- a-GaZnO (Ga:Zn = 2:1), Ga atom (neighbours O at 1.83, 1.85, 1.87 and 1.87 Å; nearest metal Ga at 2.88 Å), quenched structure 4, no defects: r²SCAN (remark: not checked against measurements; a learned potential made the glass) initial-state contribution to the Ga 1s binding energy shift from the average over Ga atoms in the defect-free film 0.33 eV
- dissociation of adsorbed HCHO into adsorbed CH2 and O on PF3-precovered Mo(110) (3.6 PF3 per nm²), in-plane cell area 1.12 nm²: rev-vdW-DF2 (remark: this method missed its lab check on clean surfaces' barriers; any barrier to entering the layer is left out) transition-state energy referenced to the vapour-phase reactant -2.00 eV
- a-InZnO (In:Zn = 1:5), O atom (bonded to 1 In and 2 Zn at 1.92 to 2.06 Å), quenched structure 4, no defects: r²SCAN with semicore states (remark: such values missed their lab check; a learned potential made the glass) C_Q (e²qQ/h) of ¹⁷O 4.98 MHz
- bare (010) facet of the β polymorph of Ga2O3, ordered monolayer of the amine C10H6F17N (R-NH2 → RNH2*, R = 1H,1H,2H,2H-perfluorodecyl), 2-molecule cell, 2.91 molecules/nm²: rev-vdW-DF2 (remark: not checked against measurements; the uncoated surface has a lower, rebuilt form) SAM formation energy per molecule vs the unfunctionalized surface and gas-phase precursor (negative if exothermic) -2.37 eV, area-normalized reaction energy with respect to the uncoated substrate and the vapor (negative values favorable) -6.9 eV/nm²
- Ge(111):H (1 H per top Ge), etch step (*Ge)GeF3 → *GeF + GeF2(g) (GeF2 leaving; once the site has reacted with 2 HF), simulation cell of 1.25 nm²: HSE06-D3(BJ)//r²SCAN+rVV10 with a ωB97M-V cluster correction (remark: r2SCAN+rVV10 missed its lab check on desorption; may include the relief of strain in an etched pit) reaction energy ΔE with the products at infinite separation 0.83 eV
- carbon-doped oxide (SiCOH) with one CH3 for every three Si (amorphous Si30C10O55H30 model), reaction Si-O + H2S → Si-SH + H-O of one molecule with one Si-O bond, for one representative 1.62 Å Si–O bond, attacked Si coordinated by 4 O, leaving O by 2 Si, Si–O–Si angle 136°: r²SCAN on r²SCAN+rVV10 geometries (remark: the same calculation in r2SCAN+rVV10 missed its lab check on reaction energies; the glass is a bond-switching model) overall reaction energy from the free gas molecule and guest-free glass to the product (negative if downhill) 1.56 eV
- GaP (gallium phosphide) [F-43m, No. 216], P-core undissociated 60° dislocation with Si on the Ga site,, Burgers vector 1/2⟨110⟩, line along ⟨110⟩, glide plane (111), core structure: glide set, with a 5/7 ring and a single period, one defect per 15.4 Å of line: HSE06 on r²SCAN geometries (remark: the same calculation in r2SCAN missed its lab check in Si; includes the potential of a charged line, which depends on the cell) defect–dislocation binding energy for q = +1, positive for attraction 0.64 eV
- a-InGaO (In:Ga = 1:1), Ga atom (bonded to 4 O; 3.66 Å from the defect) at interstitial H (charge +1; as a hydroxyl; nearest metals Ga at 2.3 Å, Ga at 2.4 Å, Ga at 2.7 Å, Ga at 2.8 Å and In at 2.9 Å): HSE06 on r²SCAN geometries (remark: such values missed their lab check; a learned potential made the glass; the sign means little, as η is near 1) NQCC C_Q for Ga-71 -17.2 MHz
- amorphous InGaZnO4, O atom (neighbours Ga at 1.84 Å (which has 4 O), Zn at 1.91 Å (4 O), Zn at 1.91 Å (4 O); 3.47 Å from the defect) at an O vacancy with one H 4.1 Å away (charge -1; as H on metal; the missing O was bonded to 2 Ga and 1 Zn; the metals nearest to the vacant site are In at 2.0 Å, In at 2.1 Å, In at 2.4 Å, Ga at 2.8 Å and Ga at 3.5 Å): LAK on r²SCAN geometries (remark: such values missed their lab check; a learned potential made the glass; it may ionize in a larger cell; metals trap two of the electrons, and in HSE06 such forms are almost never as stable as charge +1) C_Q (e²qQ/h) of ¹⁷O 4.21 MHz, EFG tensor asymmetry 0.72
- interstitial O atom close to the interface between SiO2 and Si(001) (model no. 2), 0.1 Å into the Si from interface 1, bonded to 2 Si at charge 0: r²SCAN (remark: one site in one model; shallow levels aren't counted) charge state stable for all Fermi levels in the Si band gap 0.00 e
- hydroxylated α-Al2O3(0001) surface with 5.1 terminal and 5.1 bridging OH groups per nm², C atom (in C9H17N2Zr; bonded to 3 H and N; one of 4 alike) of the adsorbed product of the step O-H* + ZrCp(NMe2)3 → O-Zr(C5H5)(NMe2)2* + HNMe2, adsorption density 0.73 nm⁻²: PBEsol ΔSCF on r²SCAN+rVV10 geometries (remark: not checked against measurements; the product may have lower forms) C 1s binding energy shift with respect to C bound to 3 H and one N in gas-phase CpZr(NMe2)3 0.78 eV
- polar o-HfO2 co-doped on the cation sublattice with La (6.25%) and Nb (6.25%), biaxially strained (0%) (001) film, single Hf28La2Nb2O64 SQS, coherent polarization reversal through the tetragonal structure: LDA (remark: the same calculation in r2SCAN+rVV10 missed its lab check; real films switch at far lower fields) intrinsic switching field from the maximum slope of the energy path, forward 12.5 MV/cm, homogeneous-switching coercive field from the path's steepest slope, backward 13.8 MV/cm
- B3-type AlN with cation-site occupancies of 4.17% Be and 4.17% Sn, cell and ions relaxed to zero stress, single Al44Be2Sn2N48 SQS cell: HSE06 on r²SCAN+rVV10 geometries (remark: not checked against measurements) valence band top measured from that of the wurtzite phase, using anion alignment 0.20 eV, LUMO level relative to the wurtzite phase's LUMO, aligned at the anions -0.67 eV
- low-cristobalite SiO2(101) carrying 4.9 single (Q³) SiOH groups per 100 Å², reaction O-H* + InMe2(dmp) → O-InMe(dmp)* + CH4 (first ligand exchange; dmp = 3-dimethylaminopropyl), in-plane supercell area of 1.63 nm²: RPBE//r²SCAN+rVV10 (remark: not checked against measurements; includes a rearrangement after desorption) desorption energy of the gas-phase product -0.62 eV
- InP (indium phosphide) [F-43m, No. 216], H_i at the In-terminated core of the Lomer dislocation, Burgers vector 1/2⟨110⟩, line along ⟨110⟩, glide plane (001), core structure: 5/7 ring, one defect per 16.7 Å of line: HSE06 on r²SCAN geometries (remark: the same calculation in r2SCAN missed its lab check in Si; includes the potential of a charged line, which depends on the cell; the crystal between the cell's cores is strongly sheared) defect–dislocation binding energy for q = +1, positive for attraction 1.19 eV
- h-boron nitride, C-vacancy pair (C_B–V_N), at the measured lattice, charge +1, spin 1/2, about C2v symmetry, nucleus: B with 3 N at 1.44 to 1.50 Å, 2.45 Å from the atom with the most spin, mean of 2 alike: HSE06 (remark: in a test radical the isotropic part was over 25% off the all-electron value) smallest-magnitude ¹¹B A-tensor principal component 4.46 MHz, intermediate-magnitude principal value of the ¹¹B hyperfine tensor 5.36 MHz, principal ¹¹B hyperfine coupling constant with the largest absolute value 10.2 MHz, core spin-polarisation contribution to the ¹¹B Fermi contact term -1.18 MHz